DFT results

1. AcPo [Fm-3m]: DFT-PBE formation energy -1.17 eV/atom
2. NaMoSbO6 [Ima2]: r2SCAN+U formation energy -1.87 eV/atom
3. CsMoO2(PO4) [Fddd]: DFT-r2SCAN formation energy -2.33 eV/atom
4. DyPaO4 [R-3m]: DFT-r2SCAN formation energy -4.04 eV/atom
5. Sr3O(CO4) [I4/mcm]: DFT-r2SCAN formation energy -2.62 eV/atom
6. La3Au4Ge4 [Immm]: DFT-r2SCAN formation energy -0.79 eV/atom
7. Li3NpO5 [Cmcm]: r2SCAN+rVV10 formation energy -2.46 eV/atom
8. LuSc4N5 [R-3m]: DFT-r2SCAN formation energy -2.14 eV/atom
9. RhPt2Zn [P2/m]: DFT-r2SCAN formation energy -0.29 eV/atom
10. Lu3Cu4Sn4 [C2/m]: DFT-r2SCAN formation energy -0.47 eV/atom
11. Ni6Si2B [P-62m]: DFT-r2SCAN formation energy -0.46 eV/atom
12. Cs4LiSiO4 [P-1]: DFT-PBE formation energy -1.86 eV/atom
13. PbGe(BO3)2 [R-3]: DFT-r2SCAN formation energy -2.11 eV/atom
14. CaFe2Si2 [I4/mmm]: DFT-r2SCAN formation energy -0.35 eV/atom
15. ZrS2Cl2 [P2_1/c]: HSE06+D3 formation energy -1.37 eV/atom
16. CdBeSiSe4 [I-4]: r2SCAN+rVV10 formation energy -0.68 eV/atom
17. BaInGaTe4 [P4/nbm]: r2SCAN+rVV10 formation energy -0.93 eV/atom
18. half-Heusler LuPtBi: r2SCAN+rVV10 formation energy -1.09 eV/atom
19. CaTaAs2F13 [P1]: DFT-r2SCAN formation energy -3.02 eV/atom
20. AgCuBeI4 [I-4]: DFT-r2SCAN formation energy -0.42 eV/atom
21. B2AsP [Pna2_1]: r2SCAN+rVV10 formation energy -0.29 eV/atom
22. Hf2SiAs3 [P-4m2]: DFT-PBEsol formation energy -0.80 eV/atom
23. Ag3SBr [R3]: DFT-r2SCAN formation energy -0.25 eV/atom
24. zirconium(I) chloride [R-3m]: r2SCAN+rVV10 formation energy -1.58 eV/atom; vs experiment: formation enthalpy -63 kcal/mol, or -1.37 eV/atom (single crystal, 298.15 K)